formula  space group  system  theory  remark  result
Rb2PdAgF6  I4/mmm  neutral Ag_{i}, relative to the pure elements, supercell of 30 atoms  GGA-PBEsol  -  formation enthalpy 2.18 eV
La3Rh2  R-3  Hf substituting for La (4-fold site), 1 in 18  GGA-PBEsol  -  DOS near EF (about ±0.4 eV) 0.826 states/eV per atom
Sr2Ca2Pt2Pd  R3m  -  GGA-PBEsol  -  cell volume per atom 25.3 Å³ per atom
Pd16Te15Cl  P-6m2  -  r²SCAN  -  length of lattice vector a 8.325 angstrom; c-axis length 11.52 angstrom
ScZrTiAl  P4/nmm  -  WC  doubtful: it includes the strain energy of another functional's geometry  formation enthalpy -0.24 eV per atom
Mo3AsP2  R32  -  HSE  -  DOS near EF (about ±0.4 eV) 0.324 states/eV per atom
SrAuP  I41md  (100) surface, 10.7 Å thick film  SG4  -  DOS near EF (about ±0.2 eV) 0.267 states/eV per atom
Na2AcYSe4  P2/m  Cd substituting for Na (site 1 of 2), 1 in 8  GGA-PBEsol  -  substitution energy 2.25 eV
SrRu2O6  P-31m  In substituting for Ru, 16.7% In  r2SCAN+D3(BJ)  doubtful: the moment doesn't fit the electron count, so bands are partly filled on this k-mesh  cell spin magnetic moment 1.119 Bohr magnetons; largest atomic spin magnetic moment 1.463 Bohr magnetons
Ga4AsSb3  Cm  neutral Sb_{i}, 32-site supercell  GGA-PBEsol  -  calculated energy separation between the highest filled and lowest empty states 0.000 eV
Nb3W2Mo4  P-3m1  -  r²SCAN  doubtful  DOS near EF (about ±0.2 eV) 0.508 states/eV per atom
MgSc5Cu3Ni3  Imm2  -  r2SCAN+rVV10  doubtful: it includes the strain energy of another functional's geometry  enthalpy of mixing ΔH_mix from the Immm end members MgSc5Cu6 and MgSc5Ni6 1.206 meV/atom
Mg3CdHgSeTe4  Cm  -  LAK  doubtful: it includes the strain energy of another functional's geometry  enthalpy of mixing ΔH_mix from the Imm2 end members Cd4HgSeTe4 and Mg4HgSeTe4 -4.580 meV/atom
Au3Ag5In4  P3m1  neutral V_{Ag} (next to 12 Ag), 48-site supercell  r2SCAN+SOC  -  DOS near EF (about ±0.4 eV) 0.295 states/eV per atom
BaSrBiAt  R3m  (11-20) surface, 5.0 Å thick film  HSE  -  calculated Eg^dir 1.473 eV
Ti2Nb5Pd  I4/mmm  -  r²SCAN  -  calculated band gap 0.00 eV
CrPt6Ga  P4/mmm  Cd_{Ga}, on 1 of 4 sublattice sites  r²SCAN  -  length of lattice vector a 3.916 angstrom; c-axis length 7.831 angstrom; average bond length at the dopant site (12 nearest neighbors) 2.821 angstrom; change in average atomic volume 0.871 %
CaLa4N4  I4/m  (101) surface, 8.9 Å film  HSE  -  E_vac − EF 2.56 eV
potassium orthovanadate  I-42m  (100) surface, 5.6 Å thick film  HSE  -  ⟨dNN⟩ 2.043 angstrom; film thickness measured between the outermost atomic centers 4.886 angstrom; shortest interatomic distance d_min 1.698 angstrom
La2Ir2Cu  Immm  (100) surface, 6.4 Å film  r²SCAN  -  E_vac − EF 2.93 eV
RhGa4Al  I4/mcm  -  MS2  doubtful: it includes the strain energy of another functional's geometry  formation enthalpy -0.39 eV per atom
strontium tellurite  P21/c  Ga_{Te}, on 1 of 8 sublattice sites  HSE  -  length of lattice vector a 6.764 angstrom; unit-cell parameter b 7.229 angstrom; c-axis length 8.635 angstrom; average bond length at the dopant site (3 nearest neighbors) 1.798 angstrom; change in average atomic volume -0.817 %
InGa2AsSb2  Imm2  (010) surface, 12.9 Å film  r2SCAN+D4  -  conduction band minimum below the vacuum level 4.03 eV
NpAu2Ge2  Fmmm  -  r2SCAN-L  not the ground state  DOS near EF (about ±0.4 eV) 0.404 states/eV per atom; spin polarisation near the Fermi level 35.91 %; largest atomic spin magnetic moment 3.889 Bohr magnetons